DFT results

[DFT (r2SCAN)] Li₇MgGa₃Al₄O₁₅ (C2/m): atomic volume = 8.4 Å3/atom